Simulation summary

TiCu4Sn (F-43m)
functional: r2SCAN meta-GGA
real dielectric function ε1(633 nm): -15
ε″(633 nm): 32

NiP₂Y₂ (P6₃/mmc)
functional: r2SCAN meta-GGA
number of electrons in occupied 4d states per Y atom: 2.0
number of electrons in occupied 3d states per Ni atom: 8.9
nickel 3d band centre (filled states only, Fermi level at zero): -1.82 eV
number of electrons in occupied 3p states per P atom: 4.0
phosphorus 3p band centre (filled states only, Fermi level at zero): -3.26 eV